Computed values

| Formula | Symmetry | System | Method | Remark | ²⁹Si isotropic hyperfine coupling constant [MHz] | Axial component b of the ²⁹Si hyperfine tensor (A∥ = a + 2b) [MHz] |
|---|---|---|---|---|---|---|
| 4H-SiC | P63mc | Al on Si's site next to B on C's site, 4H polytype, charge +1, spin 1/2, on the hexagonal site of Si and the quasi-cubic site of C, about Cs symmetry, nucleus: Si with 4 C at 1.88 to 1.89 Å, 4.74 Å from the atom with the most spin, mean of 2 alike | r²SCAN on HSE06 geometries | this charge is never the stable one; probably depends on the cell's size; a mean over unlike nuclei or directions; rough, as it's sensitive to the k-mesh; the isotropic part lacks core polarization | 7.69 | -1.67 |
| silicon | - | Te on a lattice site adjacent to the O interstitial, charge +1, spin 1/2, about Cs symmetry, nucleus: Si with 4 Si at 2.35 to 2.36 Å, 5.75 Å from the atom with the most spin, mean of 2 alike, the lower in isotropic coupling's size of 2 such | HSE | probably depends on the cell's size; the isotropic part lacks core polarization | -19.1 | -0.55 |